Q: What does DFT (PBEsol) give for Bi2ErLi3 (space group P-3m1, #164)?
A: The formation energy is -0.70 eV/atom.

Q: What does HSE06 hybrid DFT give for Al3InSb2As2 (space group R3m, #160) (remark: doubtful: it includes the strain energy of another functional's geometry)?
A: The formation energy is -0.35 eV/atom.

Q: What does HSE06 hybrid DFT give for Au7PtHf (space group Imm2, #44)?
A: The formation energy is -0.21 eV/atom.

Task: estimate the HSE06 hybrid DFT result for WNbTaHfSi2 (space group Amm2, #38) (remark: doubtful: it includes the strain energy of another functional's geometry).
Answer: formation energy -0.55 eV/atom